First-principles data

H diffusion along the coincidence interface between Cu (111) and Ti (0001) (surface cell ratio 4:3, misorientation 30°, Ti strain ε1 = -0.6%, ε2 = -0.6%) was studied in RPBE (remark: the same calculation in r2SCAN missed its lab check; an idealized interface; the defect probably lies lower away from the interface), where its energy difference between interstitial H and the most stable state of H there equals 0.00 eV.